DFT results

In the lab, WN (hexagonal, P-6m2) shows a density of 15940 kg/m³.
Task: estimate the DFT (r2SCAN) result for NbO-type tungsten mononitride.
Answer: crystal density 14.29 g/cm^3, signed distance to the hull of all other phases (positive above) -14 meV per atom, crystal binding energy relative to isolated atoms 6.86 eV/atom and electronic density of states at the Fermi level N(E_F) 0.26 per eV per atom

Task: estimate the DFT (r2SCAN) result for Ta3N (Fddd, No. 70).
Answer: crystal density 15.74 g/cm^3, signed distance to the hull of all other phases (positive above) 51 meV per atom, crystal binding energy relative to isolated atoms 7.89 eV/atom and electronic density of states at the Fermi level N(E_F) 0.41 per eV per atom

Q: What does r2SCAN+rVV10 give for fcc Pd (110)/cubic ZnS (110) (remark: this method failed a lab check: work of separation)?
A: The work of separation (WoS) is 1.78 J m-2.

Task: estimate the DFT (PBEsol) result for Zr3P (Pnma).
Answer: G-modulus 62 GPa and modulus of elasticity 160 GPa

Q: What does r2SCAN+rVV10 with HSE06 band edges give for hexagonal PbI2 (0001) [4H polytype] on rhombohedral Al2O3 (01-12), coincidence cell 2?
A: The valence band offset of PbI2 with respect to Al2O3 is 1.65 eV and the conduction band offset of PbI2 with respect to Al2O3 is -4.34 eV.

Task: estimate the r2SCAN+rVV10 with HSE06 band edges result for tetragonal LaOCl (001) on α-GaGeTe (0001).
Answer: valence band offset of LaOCl with respect to GaGeTe -3.34 eV and conduction band offset of LaOCl with respect to GaGeTe 1.46 eV

Q: What does HSE06 + spin-orbit coupling give for the InxGa1−xN (x = 0.125)/AlxGa1−xN (x = 0.6875) heterojunction, strained to GaN (0001)?
A: The conduction band offset of Al0.6875Ga0.3125N with respect to In0.125Ga0.875N is 1.17 eV, the computed band gap E_g of In0.125Ga0.875N is 2.75 eV and the computed band gap E_g of Al0.6875Ga0.3125N is 4.45 eV.

Q: What does r2SCAN+rVV10 give for rock-salt LiI (100)/defect chalcopyrite ZnIn2Se4 (100)?
A: The work of separation (WoS) is 0.184 J m-2, the shortest interatomic distance across the interface is 2.84 angstrom and the interfacial dipole shift is 0.253 eV.

Measurements on the interface of Si with Ge find a conduction band offset of 0.23 eV (in size, 298 K, n-Ge on p-Si heterojunction, capacitance-voltage) and a valence band offset of 0.83 eV (in size, film, Ge pseudomorphically strained on Si, X-ray photoelectron spectroscopy).
Task: estimate the HSE06 + spin-orbit coupling result for the Si/Ge heterojunction, strained to Si (001).
Answer: conduction band offset of Ge with respect to Si 0.392 eV, valence band offset of Si with respect to Ge -1.06 eV, computed band gap E_g of Si 1.12 eV and computed band gap E_g of Ge 0.455 eV

Task: estimate the r2SCAN+rVV10 result for V(110) on BaO(001) (rock salt structure).
Answer: interfacial separation 2.16 angstrom

Task: estimate the r2SCAN+rVV10 result for rock-salt NaI (110)/chalcopyrite ZnSnSb2 (110), coincidence cell 2.
Answer: work of separation (WoS) 0.503 J m-2, shortest interatomic distance across the interface 3.00 angstrom and interfacial dipole shift -0.881 eV

Task: estimate the DFT (r2SCAN) result for the (231) facet of Hf3P (I-4, No. 82).
Answer: specific surface energy 2.06 J m-2

Q: What does r2SCAN+rVV10 with HSE06 band edges give for β-Ba2TiO4 (001) on β-SiB3 (110)?
A: The valence band offset of Ba2TiO4 with respect to SiB3 is -3.20 eV and the conduction band offset of Ba2TiO4 with respect to SiB3 is 0.375 eV.

Q: What does HSE06 + spin-orbit coupling give for the HgxZn1−xTe (x = 0.6875)/MgTe heterojunction, strained to CdTe (001)?
A: The conduction band offset of MgTe with respect to Hg0.6875Zn0.3125Te is 1.72 eV, the valence band offset of Hg0.6875Zn0.3125Te with respect to MgTe is 1.04 eV, the computed band gap E_g of Hg0.6875Zn0.3125Te is 0.176 eV and the computed band gap E_g of MgTe is 2.93 eV.

Q: What does r2SCAN+rVV10 give for hexagonal WC (10-10)/cubic NiAl (110)?
A: The work of separation (WoS) is 3.85 J m-2, the shortest interatomic distance across the interface is 1.87 angstrom and the ΔΦ (WC relative to NiAl) is 0.511 eV.

Task: estimate the DFT (r2SCAN) result for NiCoSi4 (R-3m, No. 166).
Answer: mean atomic volume 12.7 Å³/atom